First-principles data

compound	method	density [g/cm³]	decomposition energy (negative if stable) [meV/atom]	cohesive energy per atom [eV atom⁻¹]	experiment
vacancy-ordered double perovskite rubidium hexachlorotellurate(IV)	r2SCAN+rVV10	3.25	-87	2.90	density = 3.16 g/cm³